According to r²SCAN, MgSiP2 in #14 has a crystallographic density Dx of 2.43 g cm⁻³ and a cohesive energy per atom of 3.66 eV/atom. In experiments on MgSiP2 (chalcopyrite, I-42d), the density is 2.29 g/cm³ (from lattice constants).
At the r²SCAN level, CaHfO (calcium hafnium oxide) in #156 (treated as non-magnetic) shows a formation energy of -2.08 eV/atom.